optB88-vdW run on HfTa₄VC₄ (P2/m, No. 10) finished: DOS within ~0.4 eV of E_F = 0.341 states/eV per atom
DFT-LDA run on Ba₂AuGa₃Al₄ (P4̄m2, No. 115) finished: DOS within ~0.4 eV of E_F = 0.367 states/eV per atom
DFT (PBEsol) run on RhNiPt₃ (Cm, No. 8) (remark: doubtful: the average over energy may be far from the value at the Fermi level itself, and can even change the other way) finished: DOS within ~0.4 eV of E_F = 1.583 states/eV per atom
r²SCAN+SOC run on Mg2Au9Zn (P4/mmm), neutral Mg vacancy, 24-atom cell finished: DOS within ~0.4 eV of E_F = 0.301 states/eV per atom
DFT (PBEsol) run on Ca₂Ag₄Al₅ (Fmmm, No. 69), Zn atom occupying an Al lattice site (site 3 of 3), 1 in 15 finished: DOS within ~0.4 eV of E_F = 0.316 states/eV per atom
HSE06 hybrid DFT run on Ba2Zn4Ga3Si (P-4m2), neutral Zn vacancy (site 3 of 3), 30-atom cell finished: DOS within ~0.4 eV of E_F = 0.392 states/eV per atom
r2SCAN meta-GGA run on YGeBi (Cmcm) (remark: doubtful) finished: DOS within ~0.4 eV of E_F = 0.331 states/eV per atom
r²SCAN+rVV10 run on Zr₄WZn₃ (P4/mmm, No. 123), Ni atom occupying a Zn lattice site (next to 1 W, 5 Zn and 8 Zr), 1 in 12 finished: DOS within ~0.4 eV of E_F = 0.719 states/eV per atom
HSE12s run on BaZnIn6 (P4/mmm) finished: DOS within ~0.4 eV of E_F = 0.270 states/eV per atom
r2SCAN meta-GGA run on Ru₇B₃ (P6₃mc, No. 186) finished: DOS within ~0.4 eV of E_F = 0.817 states/eV per atom
BEEF-vdW run on pyrite-type RuO₂ finished: DOS within ~0.4 eV of E_F = 0.559 states/eV per atom
DFT (PBEsol) run on AuAg2 (Fddd), Ga substituting for Au, 1 in 8 finished: DOS within ~0.4 eV of E_F = 0.274 states/eV per atom
r2SCAN meta-GGA run on Mg6RhAg2 (P-3m1), neutral Rh-on-Ag antisite, 36-atom cell finished: DOS within ~0.4 eV of E_F = 0.357 states/eV per atom
vdW-DF3-opt1 run on SrCaAuZn₃ (Cm, No. 8) finished: DOS within ~0.4 eV of E_F = 0.587 states/eV per atom
HSE06 hybrid DFT run on Ba₂Au₃InGa₄ (P4̄m2, No. 115) finished: DOS within ~0.4 eV of E_F = 0.422 states/eV per atom
HSEsol run on Pt₂S₂SeTe (Cm, No. 8), neutral S-on-Pt antisite (next to 3 S, 1 Se and 2 Te), 36-atom cell finished: DOS within ~0.4 eV of E_F = 0.110 states/eV per atom